First-principles data

monoclinic In₈GaBi₂ in C2/m by DFT (r2SCAN) → states at the Fermi level 0.44 per eV per atom
tetragonal Ba₃Hf₂O₇ in I4/mmm by DFT (r2SCAN) → electron effective mass 0.68 m_e